DFT results

HSE06 predicts that cubic LiZrIrGe in F-43m has a softest optical mode frequency at q = 0 (negative if unstable) of 164.9 cm⁻¹.

HSE06 gives tetragonal GdCuOSe in P4/nmm (under uniaxial strain of +2.25% in the [100] direction) an atomic volume of 17.1 Å^3/atom.

GFN1-xTB (tight binding) predicts that Pb2SeTe in Pmm2 (+0.8% uniaxial strain along [010]) has an atomic volume of 29.1 Å^3/atom.

PBEsol gives W3B2 in P4/mbm a mean density of states in a window of roughly ±0.2 eV centred on E_F of 0.403 states/eV per atom, a G_Hill of 191.0 GPa, a Young's modulus E in the Hill approximation of 485.0 GPa, an elastic stiffness coefficient c11 of 602.2 GPa, an elastic stiffness coefficient c12 of 196.6 GPa and an elastic stiffness coefficient c13 of 250.9 GPa.

HSE06 gives tetragonal MnNi2Al3 in P4/mmm a theoretical E_gap of 0.00 eV.

PBEsol+SOC predicts that trigonal Ni3Co4Ge2 in P-3m1 has a mean density of states in a window of roughly ±0.2 eV centred on E_F of 1.149 states/eV per atom, a maximum atom-resolved spin moment of 1.219 μB and a maximum absolute local orbital moment of 0.068 μB.

PBEsol predicts that trigonal CsLiSnCl6 in P312 has a static dielectric constant ε_0 of 6.2.

HSE06 gives hexagonal CdZn2S3 in P63mc a theoretical E_gap of 2.64 eV.

AM05 predicts that Cs2MoOBr5 in I4mm (-3% biaxial strain in the (001) plane) has an atomic volume of 33.4 Å^3/atom.

vdW-DF-C09 predicts that orthorhombic Cd4S2SeTe in Amm2 has an atomic volume of 27.6 Å^3/atom.

r²SCAN-L gives Li2PdSb in F-43m an atomic volume of 16.1 Å^3/atom.

HSE06 predicts that rhombohedral MgCN2 in R-3m (under uniaxial strain of +0.5% in the [0001] direction) has a theoretical E_gap of 5.08 eV.